Computed values

At the DFT (r2SCAN) level, NiCu2In4 [R-3m] (remark: without LO-TO splitting) shows a maximum zone-center phonon frequency (no LO-TO splitting) of 237 1/cm. At the LDA (VWN) level, HfMoS3Te [P3m1] (at 2 GPa) shows a DOS within ~0.2 eV of EF of 0.634 states/eV per atom. According to r2SCAN+D3(BJ), monoclinic Sr3Al2As4 [C2/c, no. 15] has a static relative permittivity of 15.1. According to rVV10, trigonal Sc2Si [P-3m1, no. 164] has a mean atomic volume of 24.4 Å^3/atom.